Calculated properties

DFT (PBEsol) gives the band of the C-C stretch of CH2 bonded to two C (mixed with the bend of CH bonded to two C and Ir; 2 modes per cell) at the reacting site after the step O-H* + Ir(MeCp)(chd) → O-Ir(chd)* + MeCpH (chd = 1,3-cyclohexadiene) on SiO2(101) (α-cristobalite, 4.9 single silanols/nm²) (1.6 nm² cell) (remark: not checked against measurements; the product may have lower forms) an IR intensity per cell with the field normal to the surface of 14 km/mol.